DFT results

[r²SCAN] Sc3WN5 (C2/m): formation energy from the elements = -1.52 eV/atom
[r²SCAN+rVV10] Cu2RuTe3 (Pca2_1): formation energy from the elements = -0.15 eV/atom
[r²SCAN+rVV10] RuWO5 (P-1): formation energy from the elements = -1.83 eV/atom
[GGA-PBEsol] TiVMn3Sn (P3m1): formation energy from the elements = -0.16 eV/atom
[r²SCAN] Ni9Se2S4 (P321): formation energy from the elements = -0.38 eV/atom
[r²SCAN] half-Heusler TiNiGe: formation energy from the elements = -0.75 eV/atom
[r²SCAN] InTi3N3 (Pmmn): formation energy from the elements = -1.57 eV/atom
[r²SCAN] BaNb2Co2As4 (Imma): formation energy from the elements = -0.63 eV/atom